Hg substituting for Al at the Σ7 (321)[-111] symmetric tilt grain boundary in fcc Al, one Hg atom per 0.30 nm² of boundary, pulled along its normal at 0 K with the lateral lattice held, 52-site bicrystal 4.9 Å across at its narrowest with boundaries 14 Å apart, strain counted from the clean bicrystal's length | DFT (r2SCAN) (remark: not fully relaxed) | radius of the largest void, to the nearest nucleus (at 21% strain) 3.2 Å | largest lateral slip between neighbouring atoms (at 21% strain) 2.3 Å
Σ9 (114)/[1-10] symmetric tilt grain boundary in face-centred cubic Cu, tensile test normal to the boundary, 0 K, zero in-plane strain, 54-site bicrystal, min. width 2.5 Å, GB separation 12 Å, 450 eV cutoff, strain defined on the clean bicrystal length | DFT (r2SCAN) (remark: a lower structure of the boundary may exist; the cell's two boundaries interact; not fully relaxed) | radius of the largest void, to the nearest nucleus (at 18% strain) 2.9 Å | largest lateral slip between neighbouring atoms (at 18% strain) 1.9 Å